{"formula": "Si(001)-(2×1):H", "case": "reaction SiH4(g) + H* → SiH3* + H2(g) (exchange with a surface group; the two bonds swap partners) at a surface Ge atom next to Ge, cell cross-section 2.36 nm² parallel to the surface", "xc": "r²SCAN+rVV10", "d(Si–Ge) at the TS (bond formed) [Å]": 2.73, "d(H–H) at the TS (bond formed) [Å]": 1.11, "transition-state interatomic distance of the Si–H bond broken in the reaction [Å]": 1.68, "transition-state interatomic distance of the Ge–H bond broken in the reaction [Å]": 1.94, "lower-bound estimate of the transition structure's imaginary frequency [cm⁻¹]": 1322}
{"formula": "biaxially strained (−3.0%) clean Ge(001)-(2×1)", "case": "reaction SiH4(g) → SiH3* + H* (dissociative adsorption) at the two atoms of one dimer (bare Ge and bare Ge), cell cross-section 2.41 nm² parallel to the surface", "xc": "r²SCAN+rVV10", "d(Si–Ge) at the TS (bond formed) [Å]": 2.71, "d(H–Ge) at the TS (bond formed) [Å]": 1.67, "transition-state interatomic distance of the Si–H bond broken in the reaction [Å]": 1.79, "lower-bound estimate of the transition structure's imaginary frequency [cm⁻¹]": 307}